According to r²SCAN, Sc4N (space group Cmce) has a volume of 19.8 Å3/atom.